{"formula": "zinc-blende indium(III) nitride", "case": "neutral interstitial hydrogen (H_i), 32-atom supercell", "xc": "PBE+D3(BJ)", "calculated occupied-unoccupied gap [eV]": 0.000}
{"formula": "Bi4InSbTe9", "sg": "Cm", "case": "2D form, 1 monolayer", "xc": "r2SCAN+D4", "remark": "doubtful: it includes the strain energy of another functional's geometry", "ΔEf [eV/atom]": -0.21}
{"formula": "NbWS3Se", "sg": "P3m1", "case": "neutral tungsten self-interstitial (W_i), +2% biaxial strain in the (0001) plane, 24-atom supercell", "xc": "PBE+D3(BJ)", "remark": "doubtful: the cells may differ in a second way, such as a distortion that only some of them made, so their differences needn't come from the stated change", "DOS within ~0.4 eV of EF [states/eV per atom]": 0.365}
{"formula": "Si3HfO8", "sg": "Pmmm", "xc": "MACE-MPA-0 (machine-learned potential)", "average volume per atom [A^3/atom]": 9.2}
{"formula": "thorium cobalt arsenide (ThCo2As2)", "sg": "P4/nmm", "case": "(100)-oriented surface, 8.3 Å slab", "xc": "LDA", "magnetization M [μB/atom]": 0.06}
{"formula": "Pb2O3 (dilead trioxide)", "sg": "Cmcm", "case": "(010)-oriented surface, 16.6 Å slab", "xc": "vdW-DF2", "VBM depth below vacuum [eV]": 5.34}
{"formula": "2H-SiGe", "case": "(10-10)-oriented surface, 6.8 Å film with H-terminated surfaces", "xc": "PBE", "EA [eV]": 3.51}
{"formula": "Sn3N4 (tin(IV) nitride)", "sg": "I41/amd", "case": "gallium-for-tin substitution (GaSn) (4-fold site), on 1 of 12 sublattice sites", "xc": "PBEsol", "net spin magnetisation per cell [μ_B]": 0.979, "highest spin moment of any atom [μ_B]": 0.139}